First-principles data

Compound & Space group & System & Theory & Remark & Result \\
\hline
a-SiO2 with an OH site density of 4.1 sites/nm² & - & reaction O-H* + Ru(PhEt)(Et-chd) → O-Ru(Et-chd)(PhEt·H)* (Ru(PhEt)(Et-chd) = (1-ethyl-1,4-cyclohexadiene)(ethylbenzene)ruthenium), 1.45 nm² surface unit cell, gas-phase pressure of 10 Pa & transition-state theory on optB88-vdW//r2SCAN+rVV10 & r2SCAN+rVV10 missed its lab check on sticking probabilities; a lower path may exist; an approximate top, which may be no true saddle; one patch of a glass that a learned potential made; the adsorbed and transition states count from slightly different forms of the surface; the slab has a lower form; with estimated vibrations & log10 of the rate constant of the reaction from the adsorbed state in s⁻¹ (250 °C) 1.3 \\
AlN & F-43m, cubic & (110) APB with an in-plane rigid-body translation, with an in-plane translation away from the ideal structure & LDA on r2SCAN geometries & not checked against measurements & fault energy 1178 mJ/m² \\
native oxide of molybdenum, modeled as amorphous MoO3 with 4.1 OH per nm² & - & reaction O-H* + MoO2Cl2 → O-MoO2Cl* + HCl at a full inhibitor layer of butanethiol (bound by BuSH + OH* → C4H9S* + H2O; 4.1 per nm²), less one molecule per cell,, lateral cell area: 1.46 nm² & rev-vdW-DF2//r2SCAN+rVV10 & not checked against measurements; one patch of a glass that a learned potential made & transition-state energy (relative to the separated reactants) 0.02 eV; activation barrier (from the adsorbed state) 0.84 eV; shift of the transition-state energy by the inhibitor (inhibited less uninhibited surface, each at its best site) -0.15 eV; reaction energy (from the separated reactants to the adsorbed products) 0.02 eV; reaction energy (from the separated reactants to the separated products) 0.25 eV \\
gas-phase dissociation YHEt2 → YHEt + C2H5 & - & - & ωB97M-V//ωB97X-D3(BJ) & not checked against measurements & bond dissociation energy at 0 K 2.90 eV \\
gas-phase dissociation Si(NMe2)(OMe)2⁻ → Si(NMe2)(OMe) + OCH3⁻ & - & - & ωB97M-V//ωB97X-D3(BJ) & not checked against measurements & dissociation energy at 0 K 2.49 eV \\
one added water molecule (whole or as two hydroxyls) in amorphous In-Ga-Zn oxide (In:Ga:Zn = 2:1:3) & - & at a site beside a void where it rests at charge 0 as two hydroxyls, with O bonded to Zn at 2.16 Å, In at 2.19 Å, Zn at 2.29 Å, and O bonded to Zn at 2.02 Å, Zn at 2.16 Å, In at 2.16 Å, Fermi level at the conduction band minimum, against water vapour & HSE06 (relaxed in HSE06) & a learned potential made the glass; not checked against measurements, and a related check on crystals missed; without dispersion; one site in one model & formation energy (charge 0) -1.53 eV \\
adsorbed cyclo[CH2CH2CH2CH2CHCH] on C54-phase TiSi2(111) (Si termination) & - & - & optB88-vdW//rev-vdW-DF2 & the same calculation in rev-vdW-DF2 missed its lab check on binding energies & harmonic free energy of adsorption at 10 Pa (200 °C) 0.51 eV; harmonic free energy of adsorption at 10 Pa (300 °C) 0.79 eV; harmonic free energy of adsorption at 10 Pa (400 °C) 1.06 eV \\
4H-SiC & - & nitrogen-hydrogen pair (N_i–H_i), 4H polytype, charge +1, spin 1/2, about Cs symmetry, nucleus: C with 4 Si at 1.84 to 1.91 Å, 2.7 Å from the atom with the most spin, mean of 2 alike & DD-PBE0 on HSE06 geometries & - & isotropic ¹³C hyperfine coupling a 14.8 MHz; axial ¹³C hyperfine coupling b (A∥ = a + 2b) 3.28 MHz; net spin on the atom (in its Voronoi cell) 0.028 electrons \\
SiCl2CH2CHCH2_ad → SiClCH2CHCH2_ad + Cl_ad on PtSi (011) (Si-terminated, axes b < a < c) & - & - & harmonic transition-state theory on optB88-vdW//rev-vdW-DF2 & the same calculation in rev-vdW-DF2 missed its lab check on barriers & log10 of the forward rate constant in s⁻¹ (200 °C) 11.7; log10 of the forward rate constant in s⁻¹ (300 °C) 11.9; log10 of the forward rate constant in s⁻¹ (400 °C) 12.1; log10 of the backward rate constant in s⁻¹ (300 °C, per site at unit coverages) 7.4 \\
the aqueous cleavage of the Si-N bond of Si(NH2)-NH at a corner of the cage Si4(NH)6, whose other corners bear H (a cluster model of silicon nitride) by F⁻ & - & 3 further explicit waters, etchant at 1 mol/L, associative path & ωB97M-V/SMD//B3LYP-D4 & this method missed its lab check & electronic energy of the reactant complex relative to the separated reactants -51.0 kJ/mol; electronic energy of the first transition state relative to the separated reactants (Si-F forms) -24.7 kJ/mol; electronic energy of the first intermediate relative to the separated reactants (adduct) -45.0 kJ/mol; electronic energy of the second transition state relative to the separated reactants (H transfer) -19.2 kJ/mol; electronic energy of the second intermediate relative to the separated reactants (adduct) -32.9 kJ/mol; electronic energy of the third intermediate relative to the separated reactants (adduct) -33.5 kJ/mol \\
gas-phase dissociative ionization e⁻ + SiMeF2 → SiMeF⁺ + F + 2 e⁻ & - & - & r2SCAN-D4//ωB97X-D3(BJ) & not checked against measurements & thermochemical threshold energy at 0 K 13.99 eV \\
bare Cu(111) & - & surface Cu atom (bonded to 9 Cu, and to 2 Si of the adsorbate; 0.1 Å above the adsorbate-free surface's top heavy atom) beside intact adsorbed Si2H6, coverage 1.14 per nm² & r2SCAN ΔSCF on r2SCAN+rVV10 geometries & its lab check passed, but had no case like this; partly dissociated, with a bond stretched by over 18%; at best metastable, as a reacted form is lower & core-level Cu 2p3/2 binding energy (from the Fermi level, calibrated to one measured line) 933.50 eV; core-level Cu 2p3/2 binding-energy shift (relative to the substrate's own line) 0.70 eV; initial-state part of the Cu 2p3/2 shift (relative to the substrate's own line) 0.98 eV; final-state (screening) part of the Cu 2p3/2 shift (relative to the substrate's own line) -0.28 eV \\
isolated slab with 8 metal-atom layers built from bulk P21/c HfO2 in the (110) orientation & - & with 3 adsorbed HCl per face in a 38 Å² surface unit cell & one-shot HSE06 on r2SCAN+rVV10 orbitals and geometries & not checked against measurements; some molecules are loosely bound and turn easily; sensitive to the arrangement of H; the k-mesh can miss a band edge & ionisation energy (face with the higher vacuum level) 8.58 eV; ionisation energy (face with the lower vacuum level) 8.54 eV; electron affinity (face with the higher vacuum level) 3.63 eV; electron affinity (face with the lower vacuum level) 3.59 eV; theoretical band gap (counting any surface states) 4.95 eV \\
CpH adsorbed on Ru/Si-terminated CsCl-type RuSi(110) & - & - & r2SCAN+rVV10//rev-vdW-DF2 & the same calculation in rev-vdW-DF2 missed its lab check on binding energies & harmonic free energy of adsorption at 10 Pa (200 °C) -0.12 eV; harmonic free energy of adsorption at 10 Pa (300 °C) 0.16 eV; harmonic free energy of adsorption at 10 Pa (400 °C) 0.44 eV \\
the gas-phase dissociation NbF2Cl3⁻ → NbFCl3⁻ + F & - & - & ωB97M-V//ωB97X-D3(BJ) & not checked against measurements & dissociation energy at 0 K 5.46 eV \\
Σ3 (112) symmetric tilt grain boundary about the [1-10] axis in CsCl-type RuAl, with an interstitial F & - & 2.29 solute atoms/nm² & r2SCAN + Landauer transport & this method missed its lab check on pure metals' clean boundaries; may not be converged & specific resistance added to the clean boundary's 0.304 fΩ m²; specific resistance 0.959 fΩ m²; mean electron reflection probability 56.7 %; Landauer conductance per area 0.5916 ×10¹⁵ S/m² \\
HCl-mediated Mo–O bond scission in the MoO3 model cluster MoO2(OH)-OMoO2OH in water & - & 1 M pre-complexed etchant, +3 explicit H2O, new metal-ligand bond forms first & ωB97M-V/SMD//B3LYP-D4 & this method missed its lab check; the metal has fewer neighbors than in many solids, so may react far more easily than its film; the metal may hold too few waters; ωB97M-V's barriers on metals are below measured ones; forms with a further bridge, which can be much lower, were left out & gas-phase electronic part of the Gibbs energy barrier at 25 °C 111.2 kJ/mol; continuum solvation part of the Gibbs energy barrier at 25 °C -24.7 kJ/mol; zero-point part of the Gibbs energy barrier at 25 °C -1.1 kJ/mol; thermal enthalpy part of the Gibbs energy barrier at 25 °C -3.7 kJ/mol; entropic (-TΔS) part of the Gibbs energy barrier at 25 °C 7.0 kJ/mol \\
a-InGaZnO (In:Ga:Zn = 1:1:2) & - & O atom (bonded to 3 In and 1 Ga; 3.81 Å from the defect) at interstitial H (charge -1; as H on metal; nearest metals Zn at 1.7 Å, In at 1.9 Å, Zn at 2.7 Å, Ga at 2.9 Å and Zn at 3.4 Å) & r²SCAN & not checked against measurements; a learned potential made the glass; usually not the lowest form at this charge; includes a lasting rearrangement of the glass; without the cell's charged background, about 0.2 eV higher per unit of positive charge; with the core hole its sign may differ & initial-state O 1s binding-energy shift (relative to its element's mean in the defect-free film) 0.63 eV; initial-state O 1s binding-energy shift (relative to the same atom without the defect) -0.08 eV \\
In in place of one Mo atom 4.0 Å below the stepped Mo(321) surface & - & - & r2SCAN+rVV10 on rescaled rev-vdW-DF2 geometries & the same calculation in rev-vdW-DF2 missed its lab check on pure metals & substitution energy (In taken from gaseous InH3 minus 3/2 H2, Mo returned to solid Mo) -1.16 eV \\
low-density non-crystalline InGaZnO4 (mass density 5.24 g/cm³) & - & O atom (bonded to 1 Ga and 2 Zn; 2.80 Å from the defect) at an O vacancy holding one H (charge +1; as H on metal; the missing O was bonded to 2 Ga and 1 Zn; nearest metals Ga at 1.9 Å, Zn at 2.7 Å, Ga at 3.1 Å, Zn at 3.2 Å and Ga at 3.3 Å) & r²SCAN & such values missed their lab check; a learned potential made the glass & quadrupole coupling C_Q of ¹⁷O 5.75 MHz; field-gradient asymmetry η 0.48 \\
TiAlN2 & I41/amd & O trapped at a vacancy of N & r²SCAN & not checked against measurements & log10 of the vacancies per host atom needed to trap half of the O (100 °C) -86.8; log10 of the vacancies per host atom needed to trap half of the O (400 °C) -48.2; log10 of the vacancies per host atom needed to trap half of the O (800 °C) -30.3 \\
W(110) (clean surface) & - & tetrakis(dimethylamido)hafnium adsorbed on a full inhibitor layer of butanethiol (bound by BuSH → C4H9* + S* + ½ H2; 2.7 per nm²), lateral cell area: 1.48 nm² & transition-state theory on r2SCAN+rVV10 & not checked against measurements; with estimated vibrations & Arrhenius activation energy of molecular desorption (250 °C) 0.79 eV; log10 of the prefactor of molecular desorption in s⁻¹ (250 °C) 19.1; log10 of the rate constant of molecular desorption in s⁻¹ (150 °C) 9.7; log10 of the rate constant of molecular desorption in s⁻¹ (250 °C) 11.5; log10 of the rate constant of molecular desorption in s⁻¹ (350 °C) 12.7 \\
gas-phase dissociation n-C3F7I⁻ → CF2ICF2 + CF3⁻ & - & parent molecule: heptafluoro-1-iodopropane & ωB97M-V//ωB97X-D3(BJ) & not checked against measurements & dissociation energy at 0 K 3.53 eV \\
wurtzite AlN with Mg on 4.17% of the cation sites and Ti on 4.17% of the cation sites & - & stress-free, one quasi-random Al44Mg2Ti2N48 cell, uniform polarization reversal through the layered hexagonal structure & LDA & the same calculation in r2SCAN+rVV10 missed its lab check; real films switch at far lower fields & intrinsic coercive field from the path's steepest slope (forward) 23.4 MV/cm; intrinsic coercive field from the path's steepest slope (backward) 23.1 MV/cm \\
bcc Mo(110) / 9 atomic planes of O-terminated monoclinic MoO2(010) / hcp Ru(0001) junction & - & stack listed bottom to top, 23:6:27 surface unit cells, maximum strain 4%, twist between close-packed rows of successive crystals 5° then 24° & PBEsol & the same calculation in r2SCAN missed its lab check; an idealized interface; a layer is distorted or partly rebuilt; a lower structure may exist & work of adhesion (between the lower Mo and the MoO2) 2.76 J/m²; work of adhesion (between the MoO2 and the upper Ru) 1.72 J/m² \\
a-Si3N4 with 4.3 NH2/nm² and 4.3 NH/nm² & - & reaction PhSH → SPh* + H* (by S-H scission, opening one of the surface's Si-N bonds; PhSH = benzenethiol), 1.16 nm² surface unit cell, gas-phase pressure of 10 Pa & transition-state theory on ωB97M-V//r2SCAN+rVV10 & r2SCAN+rVV10 missed its lab check on sticking probabilities; a lower path may exist; its edge-sharing tetrahedra may be unusually reactive; one patch of a glass that a learned potential made; the product can fall back, so it assumes a further step that takes 1 s; the slab has a lower form; with estimated vibrations & log10 of the net rate per site in s⁻¹, ignoring competing reactions (150 °C) -7.1; log10 of the net rate per site in s⁻¹, ignoring competing reactions (250 °C) -8.5; log10 of the net rate per site in s⁻¹, ignoring competing reactions (350 °C) -9.4; log10 of the net rate per site in s⁻¹, ignoring competing reactions (450 °C) -10.0 \\
amorphous InGaO_x (In/Ga = 1/2) & - & Ga atom (bonded to 5 O; to 4 O without the defect; 3.51 Å from the defect) at an O vacancy holding one H (charge -1; as H on metal; the missing O was bonded to 2 In and 2 Ga; nearest metals Ga at 1.9 Å, Ga at 2.4 Å, In at 2.5 Å, In at 2.6 Å and In at 2.7 Å) & HSE06 on r2SCAN geometries & such values missed their lab check; a learned potential made the glass; metals trap two of the electrons, and in HSE06 such forms are almost never as stable as charge +1 & quadrupole coupling C_Q of ⁷¹Ga -17.1 MHz \\
amorphous InGaO_x (In/Ga = 3/1) & - & In atom (bonded to 6 O at 2.14 to 2.27 Å), pristine, quenched model 3 & r2SCAN with semicore states & such values missed their lab check, which had only other elements; a learned potential made the glass & quadrupole coupling C_Q of ¹¹⁵In -155 MHz \\
gaseous IrF2(OH)⁻ & - & doublet, anion of: difluoro(hydroxo)iridium & ωB97X-D3(BJ) & - & Hirshfeld charge on the Ir atom 0.03 e; least positive Hirshfeld charge on one F atom -0.37 e; most positive Hirshfeld charge on one F atom -0.36 e; Hirshfeld charge on the hydroxo ligand -0.30 e; Hirshfeld spin population on the Ir atom 0.88; lowest Hirshfeld spin population on one F atom 0.06 \\
gas-phase ion-pair formation e⁻ + GaH(OMe) → Ga(OMe)⁺ + H⁻ + e⁻ & - & - & CCSD(T)//ωB97X-D3(BJ) & not checked against measurements & thermochemical threshold energy at 0 K 9.42 eV \\
aqueous [VO(C2O4)(OH)(H2O)2] & - & distorted octahedral, singlet, ligand bound by 2 carboxyl O; ligand, in any protonation state: oxalate & B3LYP-D4/C-PCM with no outer waters & - & shortest bond length from V to the ligand's carboxyl O 1.924 Å; longest bond length from V to the ligand's carboxyl O 1.973 Å; bond length from V to oxo 1.568 Å; bond length from V to hydroxide 1.774 Å; shortest bond length from V to water 2.056 Å; longest bond length from V to water 2.318 Å \\
a-Ta2O5 with an OH site density of 4.7 sites/nm² & - & reaction C3H9Si* + H2O → C3H10OSi + H* at a full inhibitor layer of (dimethylamino)trimethylsilane (bound by SiMe3(NMe2) + H* → SiC3H9* + C2H7N; 3.9 per nm²), lateral cell area: 1.27 nm² & r2SCAN+rVV10 & one patch of a glass that a learned potential made; the slab has a lower form & Si-O distance at the transition state (a bond that the reaction forms) 1.83 Å; H-O distance at the transition state (a bond that the reaction forms) 1.94 Å; O-H distance at the transition state (a bond that the reaction breaks) 0.97 Å; Si-O distance at the transition state (a bond that the reaction breaks) 2.20 Å; lower bound on the transition state's imaginary frequency 142 cm-1 \\